DFT results

We ran PBEsol on monoclinic TiGa2F8 (C2/m) (remark: doubtful) and found that its CBM effective mass is 2.85 m₀.

We ran HSE06 on the (10-10) surface of Sr6Pt2Au (P-31m) (12.9 Å film) and found that its calculated energy gap is 0.00 eV.

We ran PET-OMat-S (machine-learned potential) on substitutional Zr on the Ca site in cubic inverse perovskite Ca3GeO (substitution level 1/21) and found that its ΔE_sub is 1.75 eV.

We ran PBEsol on a slab model of the (001) surface of VFe2Pt2 (~8 Å slab cut parallel to {110} of the tetragonal parent structure, with Ni occupying the outermost Pt sites) (remark: doubtful) and found that its average nearest-neighbor distance ⟨dNN⟩ is 2.444 angstrom, its thickness excluding van der Waals radii is 6.938 angstrom and its nearest-neighbour distance from a substitution site to the rest of the slab is 2.363 angstrom.